Formula; Space group; Functional; Remark; Formation enthalpy [eV atom⁻¹]
IrAlCu₂; P4mm; revTPSS; -; -0.30
Cu₂CdGeSe₂Te₂; Fmm2; PBEsol; -; -0.21
MgRuNi₂C; P4/mmm; HSE06; doubtful: it includes the strain energy of another functional's geometry; -0.19
ScHfAu₄; P4/mmm; HSE06; -; -0.75
Hf3SSe4Te; P3m1; rVV10; -; -1.25
Ag2InBS4; I-4; PET-MAD-S 1.6 (machine-learned potential); -; -0.49
VMoSb₄; Cm; TM; -; -0.19
BaIrSiO₆; P312; MACE-MPA-0 (machine-learned potential); -; -2.03
CdScInO₄; Imma; MACE-MPA-0+D3(BJ) (machine-learned potential); -; -2.33
InGaAlSb₃; P3m1; LDA; -; -0.10
SrPdGa; P-6m2; r2SCAN; -; -0.69
Nb₂AuC; R-3m; r²SCAN+SOC; -; -0.51